{"compound": "amorphous InGaZnO4 (a-InGaZnO4)", "system": "O atom (neighbours Ga at 1.86 Å (which has 4 O), Zn at 1.98 Å (4 O), Zn at 2.24 Å (4 O), In at 2.25 Å (5 O); 2.43 Å from the defect) at an O vacancy (charge +2; the missing O was bonded to 2 In, 1 Ga and 1 Zn; nearest metals Ga at 2.1 Å, In at 2.4 Å, Zn at 2.6 Å, In at 2.8 Å and Zn at 3.2 Å), 1 eV broadening, energy scale calibrated to ZnO's measured peak", "method": "LAK with a full core hole on r2SCAN geometries", "remark": "such values missed their lab check; a learned potential made the glass; includes a lasting rearrangement of the glass", "onset of the O K-edge absorption (where the cross-section reaches 0.25 Mb) [eV]": 531.89, "centroid of the O K-edge absorption (over 528 to 548 eV) [eV]": 538.20, "peak energy of the O K-edge absorption (1st of 3 peaks) [eV]": 534.6, "peak energy of the O K-edge absorption (2nd of 3 peaks) [eV]": 540.9, "peak energy of the O K-edge absorption (3rd of 3 peaks) [eV]": 544.5}